Compound & Space group & Case & Theory & Remark & Result \\
\hline
ZnSiPBi & R3m & at 1 GPa & AM05 & doubtful: the k-mesh, or the interpolation on it, may be too coarse & density of states at the Fermi energy 0.633 states/eV per atom; average band velocity magnitude at E$_F$ 5.816 10⁵ m/s \\
monoclinic indium aluminum nitride (In$_3$AlN$_4$) & #6 & +1.5% biaxial strain in the (100) plane, other dimensions held & PBE0@PBE & - & theoretical direct band gap 1.883 eV \\
V2S2SeTe & P3m1 & - & PBE+D3(BJ) & - & average volume per atom 19.1 Å^3/atom \\
orthorhombic Ru$_{11}$Rh intermetallic & #38 & +2.4% biaxial strain in the (010) plane, other dimensions held & DFT (r2SCAN) & doubtful & total energy per atom referenced to zero strain 37.25 meV per atom \\